First-principles data

compound	space group	system	functional	remark	result
Cd3Hg2S4Te	Imm2	-3% biaxial strain in the (100) plane	r2SCAN+SOC	-	calculated electronic band gap 0.20 eV
HfNbMo2N4	P2/m	-	DFT-HSE06	doubtful: it includes the strain energy of another functional's geometry	formation enthalpy -0.81 eV per atom
Ba5SnS6	C2/m	-	PET-MAD-S 1.6 (machine-learned potential)	-	formation enthalpy -2.11 eV per atom
ordered SiSe0.5S1.5	P-3m1	-	r2SCAN+D4	-	formation enthalpy -0.62 eV per atom